Calculated properties

At the AFQMC on the volume (with the RPA's size correction) level, ZnBeO₂ [Pna2₁] shows a volume by AFQMC of 9.08 Å³ per atom, a correction by AFQMC to the volume of 0.9 % and a bulk modulus by AFQMC of 168 GPa.
At the AFQMC on the volume (with the RPA's size correction and r2SCAN's curve) level, AlSiO₃ [P-31m] shows a volume by AFQMC of 10.79 Å³ per atom and a bulk modulus by AFQMC of 157.8 GPa.